Compound  Symmetry  System  Theory  ΔE_sub [eV]
Ca2Ta2O7  Fd-3m  Bi substituting for Ta, 1 in 8  PET-OMat-S (machine-learned potential)  7.63